First-principles data

1. surface-fluorinated monoclinic HfO2(001) bearing 7.6 bridging fluorine atoms per square nanometer, N atom (bonded to 2 C and Hf, and to Hf of the surface; one of 2 alike) of intact adsorbed Hf(NMe2)4, at a coverage of 0.95/nm²: r2SCAN on r2SCAN+rVV10 geometries (remark: one of several forms of this termination; the surface is metastable, as it has a lower form) ground-state partial charge on N from Bader analysis -1.29 e, q_Bader(N) with the core hole (hole charge included) -1.21 e, adsorbate Bader electron gain in the core-hole state (overstates charge transfer) 0.21